{"formula": "complex of one oxygen vacancy and one added nitrogen atom near the boundary between an amorphous Al2O3 film and bixbyite-phase In2O3(001)", "case": "in the bixbyite In2O3 region, d = 0.0 Å from interface 1", "xc": "HISS", "remark": "one site in one model; includes a wider rearrangement of the stack; not checked against measurements", "passivation reaction energy with respect to N2 molecules, with the Fermi level at midgap of bixbyite In2O3 (negative = exothermic) [eV]": 2.00, "passivation reaction energy (negative if exothermic) from NH3, releasing 3/2 H2 (Fermi level at mid-gap of bixbyite In2O3) [eV]": 3.23}
{"formula": "an O vacancy with added N near the interface of amorphous Al2O3 on amorphous InGa3Zn2O8", "case": "4.9 Å into the amorphous InGa3Zn2O8 from interface 1", "xc": "HSE", "remark": "one site in one model; a lower structure may be missing; includes a wider rearrangement of the stack; not checked against measurements", "ΔE_pass relative to N2 molecules, EF at mid-gap of a-InGa3Zn2O8 (negative = exothermic) [eV]": 2.38, "reaction energy of passivation by NH3 with release of 3/2 H2, Fermi level at midgap of amorphous InGa3Zn2O8 (negative = exothermic) [eV]": 3.49}
{"formula": "an O vacancy with added N near the interface of amorphous HfO2 on monolayer WSe2", "case": "2.0 Å into the amorphous HfO2 from interface 1", "xc": "HSE06+D3(BJ)", "remark": "one site in one model; the defect moves or rebonds away from this site; includes a wider rearrangement of the stack; a lower structure may be missing; not checked against measurements", "passivation reaction energy (negative if exothermic) exchanging atoms with N2 molecules (Fermi level at mid-gap of monolayer WSe2) [eV]": -0.65, "passivation reaction energy (negative if exothermic) from NH3, releasing 3/2 H2 (Fermi level at mid-gap of monolayer WSe2) [eV]": 0.47}
{"formula": "oxygen-vacancy–nitrogen complex near the interface of an amorphous HfO2 film on amorphous InGaZn4O7", "case": "in the amorphous InGaZn4O7, 2.7 Å away from interface 1", "xc": "HISS", "remark": "one site in one model; includes a wider rearrangement of the stack; a lower structure may be missing; not checked against measurements", "ΔE_pass relative to N2 molecules, EF at mid-gap of a-InGaZn4O7 (negative = exothermic) [eV]": 2.43, "reaction energy of passivation by NH3 with release of 3/2 H2, Fermi level at midgap of amorphous InGaZn4O7 (negative = exothermic) [eV]": 3.65}
{"formula": "oxygen-vacancy–nitrogen complex near the interface of an amorphous HfO2 film on amorphous In2O3", "case": "in the amorphous In2O3, 2.4 Å away from interface 1", "xc": "r²SCAN", "remark": "one site in one model; a lower structure may be missing; includes a wider rearrangement of the stack; not checked against measurements", "ΔE_pass relative to N2 molecules, EF at mid-gap of a-In2O3 (negative = exothermic) [eV]": 2.02, "reaction energy of passivation by NH3 with release of 3/2 H2, Fermi level at midgap of amorphous In2O3 (negative = exothermic) [eV]": 3.01}